{"formula": "InMgY", "sg": "#189", "case": "conduction electrons", "xc": "HSE06 + SOC", "Seebeck coefficient at 300 K (doping 1e+18 per cm³) [μV/K]": -9, "Seebeck coefficient at 300 K (doping 1e+19 per cm³) [μV/K]": -9, "Seebeck coefficient at 300 K (doping 1e+20 per cm³) [μV/K]": -10, "Seebeck coefficient at 300 K (doping 1e+21 per cm³) [μV/K]": -16}